## O₅SbTa [P1, No. 1], P1 site ordering, fraction of unlike pairs = 33%
r2SCAN meta-GGA results
relative energy vs. Pm ordering: -14.51 meV atom⁻¹

## AlGa₃Sb₄ [Cc, No. 9]
DFT (PBEsol) results
relative energy vs. Pm ordering: -0.025 meV atom⁻¹